Computed values

the gas-phase dissociation GaF2(OH) → GaF(OH) + F was studied in PBE0-D3(BJ)//ωB97X-D3(BJ) (remark: not checked against measurements), where its bond dissociation energy (BDE) at 0 K equals 5.05 eV.

An O atom (neighbours Ga at 1.81 Å (which has 4 O), Zn at 1.94 Å (4 O), Zn at 2.01 Å (3 O), Zn at 2.46 Å (5 O); 2.49 Å from the defect) at interstitial H (charge -1; as H on metal; nearest metals Zn at 1.7 Å, Zn at 1.8 Å, Ga at 3.0 Å, Ga at 3.0 Å and Zn at 3.2 Å) in amorphous InGaZnO₄ was studied in LAK ΔSCF on r²SCAN geometries (remark: not checked against measurements; a learned potential made the glass; usually not the lowest form at this charge; without the cell's charged background, about 0.2 eV higher per unit of positive charge), where its O 1s core-level binding energy shift relative to the O average in the defect-free film equals -0.55 eV.

HfCp2Me2 adsorbed on TiN(111), with a full layer of NH in the places of the next N (coverage 1.08 per nm², intact) was studied in r²SCAN+rVV10 (remark: an idealized termination), where its surface deformation energy equals 0.04 eV, its deformation energy of the adsorbate equals 0.00 eV, its interaction energy of the deformed adsorbate and surface equals -0.78 eV and its ΔEc,nl on adsorption (nonlocal dispersion term) equals -0.60 eV.

the gas-phase reaction BiH2(OiPr) → BiH + iPrOH was studied in r²SCAN-D4//PBE0-D3(BJ) (remark: not checked against measurements; the products need a change of spin), where its one-step activation enthalpy at 298 K equals 135.4 kJ/mol.

Within transition-state theory on optB88-vdW//r²SCAN+rVV10, the reaction WCl5 → WCl5* (between the inhibitors) at a full inhibitor layer of bis(dimethylamino)dimethylsilane (bound by SiMe2(NMe2)2 → SiC4H12N* + C2H6N*; 1.3 per nm²) on clean (110) facet of W (1.48 nm² cell, gas at 10 Pa) (remark: not checked against measurements; from a constrained structure, not a true saddle; the adsorbed precursor is ionized, so this holds only at about one per cell; the top may be a constrained point on the way into the layer; with estimated vibrations) is found to have a log10(r_net / s⁻¹) per site at 250 °C, competing reactions neglected of 4.1, a log10(r_net / s⁻¹) per site at 400 °C, competing reactions neglected of 4.0 and a log10(r_net / s⁻¹) per site at 550 °C, competing reactions neglected of 3.9.

The reaction 1/2 O2(g) → O(surface) on Si0.5Ge0.5(100)-(2×1), with one Cl on each dimer atom, after adsorbing 6.5 O per nm² (1.23 nm² cell) was studied in r²SCAN+rVV10 (remark: this method missed its lab check on metals; a rebuilt layer, which a real surface needn't reach; one random arrangement of the alloy), where its average ΔE of reaction over the coverage range from zero to the present coverage equals -3.91 eV and its mean ΔE_rxn from 3.3 nm⁻² up to this coverage equals -3.97 eV.

Within r²SCAN on HSE06 geometries, the Hf vacancy in monoclinic HfO₂ (P2₁/c, No. 14) (charge +1, spin 1/2, about C1 symmetry, nucleus: Hf with 7 O at 2.02 to 2.24 Å, 4.22 Å from the atom with the most spin) (remark: a lower, rearranged state exists; the state is in doubt; the isotropic part lacks core polarization) is found to have an isotropic hyperfine coupling constant of ¹⁷⁷Hf of 30.5 MHz and a dipolar ¹⁷⁷Hf hyperfine coupling constant T (A∥ = a_iso + 2T) of 5.11 MHz.

Within LAK + Boltzmann transport with a constant relaxation time, cubic Li-Pt-In compound Li₂PtIn (F4̄3m, No. 216) (r2SCAN structure) (remark: the same calculation in r2SCAN missed its lab check on Hall coefficients for a constant mean free path; the mean Hall coefficient's sign depends on the scattering that is assumed) is found to have an ordinary low-field Hall coefficient RH at 295 K (negative for electrons) of 0.822 ×10⁻¹⁰ m³/C.